Calculated properties

| crystal | theory | remark | reaction energy with each species adsorbed separately [eV] |
|---|---|---|---|
| CNH₂(a) → CNH(a) + H(a) on the Mo(110) facet | optB88-vdW//rev-vdW-DF2 | not checked against measurements | -0.62 |